Computed values

Mo cluster of 4 atoms on the Si(111) surface, each top Si site bearing a single CH3, minimum-energy configuration found, non-reacted with the surface | r2SCAN+rVV10 (remark: this method missed its lab check; rests on an intact structure that is metastable against reacting with the surface) | energy per atom relative to the bulk metal: 3.85 eV | binding energy per atom against free atoms (positive if bound): 2.14 eV | energy to split into adsorbed clusters of 2 and 2 atoms: 2.63 eV
reaction CaF2(g) + e⁻ → CaF(g) + F⁻(g) | ωB97M-V//ωB97X-D3(BJ) (remark: not checked against measurements) | thermochemical threshold energy at 0 K: 2.71 eV
reaction H2* + O* → OH* + H* on Mo/Si-terminated tetragonal MoSi2(110) | harmonic transition-state theory on optB88-vdW//rev-vdW-DF2 (remark: the same calculation in rev-vdW-DF2 missed its lab check on barriers) | log10 of the forward rate constant in s⁻¹ (200 °C, per site at unit coverages): 1.5 | log10 of the forward rate constant in s⁻¹ (300 °C, per site at unit coverages): 3.3 | log10 of the forward rate constant in s⁻¹ (400 °C, per site at unit coverages): 4.7 | log10 of the backward rate constant in s⁻¹ (300 °C, per site at unit coverages): 8.6
dissociative electron capture by Pt(CO)2(PF3) in the gas phase giving Pt(CO)2 + PF3⁻ | ωB97M-V//ωB97X-D3(BJ) (remark: not checked against measurements) | thermochemical threshold energy at 0 K: 1.42 eV
the gas-phase ion-pair formation e⁻ + AsClBr2 → AsClBr⁺ + Br⁻ + e⁻ | CCSD(T)//ωB97X-D3(BJ) (remark: not checked against measurements) | thermochemical threshold energy at 0 K: 7.73 eV
C impurity on an interstitial site at the 35.4° Σ27 (1 -4 1)/(-11 -4 5) asymmetric boundary in bcc Mo, number 21 of 67 candidate sites, most stable first, ranked by a machine-learned force field, solute areal density 0.79 nm⁻² | DFT-r2SCAN | shortest C-Mo distance: 2.04 Å | Bader charge of the C solute: -1.55 e | Voronoi volume of the C solute: 9.8 Å³
a 6-atom Ir cluster on bare GaN(10-10), lowest heaped or upright form | r2SCAN+rVV10 | shortest Ir-Ir distance within the cluster: 2.34 Å | shortest distance to a surface N atom: 2.04 Å | net Bader charge on the cluster: -0.06 e | net Hirshfeld spin moment on the cluster: 2.0 μB | adhesion energy against the free cluster frozen in this shape (positive if bound): 10.72 eV
Cd + Lu system (two neutral atoms in free space), μ < 0 if Lu is δ−, lowest-energy electronic solution found | scalar-relativistic r2SCAN | dipole moment (1.5 Å apart): 3.60 D | dipole moment (1.6 Å apart): 3.58 D | dipole moment (1.8 Å apart): 3.35 D | dipole moment (2 Å apart): 3.11 D | dipole moment (2.2 Å apart): 0.87 D | dipole moment (2.4 Å apart): 0.77 D
Ag + Pb system (two neutral atoms in free space), μ < 0 if Pb is δ−, lowest-energy electronic solution found | scalar-relativistic r2SCAN | dipole moment (0.4 Å apart): 1.23 D | dipole moment (0.45 Å apart): -0.46 D | dipole moment (0.5 Å apart): -0.74 D | dipole moment (0.6 Å apart): 2.20 D | dipole moment (0.7 Å apart): 1.41 D | dipole moment (0.8 Å apart): 1.09 D
rhodium monosilicide (RhSi) [#62], W_Rh defect | LAK + defect scattering theory (remark: not checked against measurements; only the initial slope, as a whole at.% may add far less) | residual resistivity in the dilute limit (averaged over directions): 257 μΩ cm per at.%
Ti(C5H5)2Cl2(s), molecular solid, space group: P-1, formula units per primitive cell: 4, packing: hypothetical, from the Zr analog | r2SCAN+rVV10//rev-vdW-DF2 (remark: the same calculation in rev-vdW-DF2 missed its lab check on differences between like compounds; melting and decomposition are ignored) | log10 of the vapor pressure in Pa (25 °C): -4.7 | log10 of the vapor pressure in Pa (125 °C): 0.3 | log10 of the vapor pressure in Pa (175 °C): 2.0 | log10 of the vapor pressure in Pa (225 °C): 3.3 | sublimation temperature at a vapor pressure of 1 Torr: 452 K
gas-phase dissociation ZnMe(OiPr) → Zn(OiPr) + CH3 | B2GP-PLYP-D3(BJ)//ωB97X-D3(BJ) (remark: not checked against measurements) | bond dissociation energy at 0 K: 3.14 eV
reaction TaI5* + AlH3* → AlH3I* + TaI4* on the Al-terminated Al3Ta(110) surface | rev-vdW-DF2 (remark: this method missed its lab check; further bonds break past the saddle) | activation barrier from the separately adsorbed reactants: 0.49 eV
the gas-phase dissociative ionization e⁻ + IrCp(chd) → Ir(chd)⁺ + Cp + 2 e⁻, chd: 1,3-cyclohexadiene | ωB97M-V//ωB97X-D3(BJ) (remark: not checked against measurements) | thermochemical threshold energy at 0 K: 11.54 eV
the reaction Al(Me-amd)(C2H5)* → Al(C2H5)* + Me-amd* on Al/Ir-terminated IrAl(110), Me-amd: N,N'-dimethylacetamidinate | harmonic transition-state theory on RPBE//rev-vdW-DF2 (remark: the saddle has no imaginary mode on a rigid slab) | log10 of the forward rate constant in s⁻¹ (200 °C): 11.9 | log10 of the forward rate constant in s⁻¹ (300 °C): 12.1 | log10 of the forward rate constant in s⁻¹ (400 °C): 12.3 | log10 of the backward rate constant in s⁻¹ (300 °C, per site at unit coverages): 8.1
dissociation of adsorbed CH3N(CH3)CH2C(CH3)(O)O into adsorbed CH3N(CH2)CH2C(CH3)(O)O and H on Cu(111) | rev-vdW-DF2 (remark: not checked against measurements) | reaction energy (each species adsorbed separately): 0.64 eV
low-cristobalite SiO2(101) with 4.9 single silanol groups per square nanometre, reaction O-Hf(NEtMe)3* + N2H4 → O-Hf(NEtMe)2(NHNH2)* + HNEtMe (co-reactant's ligand exchange; following O-H* + Hf(NEtMe)4 → O-Hf(NEtMe)3* + HNEtMe; the grafted Hf is bonded to one O and one OH of the surface), 1.63 nm² simulation cell | HSE06-D3(BJ)//r2SCAN+rVV10 (remark: not checked against measurements; other bonds change too) | reaction energy (from the separated reactants to the separated products): -1.26 eV | reaction energy (from the separated reactants to the adsorbed products, before desorption): -1.16 eV
gas-phase diatomic VBr dissociating to V + Br | CCSD(T)//ωB97X-D3(BJ) (remark: not checked against measurements; includes a large, rough spin-orbit shift; a ground state's spin is unsure) | bond dissociation energy at 0 K: 3.55 eV
CH3NC adsorbed on the Co/Si-terminated CoSi(100) surface | optB88-vdW//rev-vdW-DF2 (remark: the same calculation in rev-vdW-DF2 missed its lab check) | formation energy (against CH4(g), NH3(g) and H2(g)): 2.23 eV
F/NH-terminated amorphous Si3N4 (4.3 F nm⁻², 4.3 NH nm⁻²), reaction Ru(tmm)(CO)3 → Ru(tmm)(CO)2* + CO (Ru(tmm)(CO)3 = tricarbonyl(trimethylenemethane)ruthenium), cell footprint 1.16 nm², gas pressure set to 10 Pa | transition-state theory on optB88-vdW//r2SCAN+rVV10 (remark: r2SCAN+rVV10 missed its lab check on sticking probabilities; its edge-sharing tetrahedra may be unusually reactive; one patch of a glass that a learned potential made; the slab has a lower form; with estimated vibrations) | Arrhenius activation energy of the reaction from the adsorbed state (250 °C): 1.80 eV | log10 of the rate constant of the reaction from the adsorbed state in s⁻¹ (250 °C): -4.1 | log10 of the reverse rate constant in s⁻¹ (250 °C): 8.1 | log10 of the reaction probability per collision (250 °C): -14.4
bare Ru(0001), reaction Mo(cht)(CO)3 → Mo(cht)(CO)2* + CO* (Mo(cht)(CO)3 = tricarbonyl(cycloheptatriene)molybdenum), 1.01 nm² cell, gas at 10 Pa | transition-state theory on optB88-vdW//r2SCAN+rVV10 (remark: r2SCAN+rVV10 missed its lab check on sticking probabilities; a higher saddle may lie on the way; a lower path may exist; the adsorbed molecule has a nearly broken bond; the product can fall back, so it assumes a further step that takes 1 s) | log10 of the net rate per site in s⁻¹, ignoring competing reactions (150 °C): -0.9 | log10 of the net rate per site in s⁻¹, ignoring competing reactions (250 °C): -0.6 | log10 of the net rate per site in s⁻¹, ignoring competing reactions (350 °C): -0.3 | log10 of the net rate per site in s⁻¹, ignoring competing reactions (450 °C): -0.1
B in place of one Ir atom 1.8 Å below the Ir(100) surface, B relaxes off the site | r2SCAN+rVV10 on rescaled rev-vdW-DF2 geometries (remark: the same calculation in rev-vdW-DF2 missed its lab check on pure metals; the real surface reconstructs, unlike this one) | substitution energy (B taken from gaseous BH3 minus 3/2 H2, Ir returned to solid Ir): -1.16 eV | segregation energy (from the like site 3.8 Å deep, negative if this site is favored): -1.81 eV
Sc2RuIn [P4/mmm] | PBEsol + Boltzmann transport (remark: the same calculation in r2SCAN missed its lab check) | phonon-limited resistivity at 373 K (along a): 22.0 μΩ cm | phonon-limited resistivity at 373 K (along c): 12.4 μΩ cm | phonon-limited resistivity at 373 K (averaged over directions): 17.5 μΩ cm
substitutional N on the O site in amorphous Ga-Zn-O (Ga:Zn = 1:5), parent site O, CN = 4: Ga 1.82 Å, Zn 1.96 Å, Zn 2.02 Å, Zn 2.38 Å, Fermi level: CBM, references: ½N2, ½O2 | DFT-r2SCAN (remark: a learned potential made the glass; not checked against measurements, and a related check on crystals missed; one site in one model) | formation energy (charge +1): 5.51 eV | formation energy (charge -1): 3.67 eV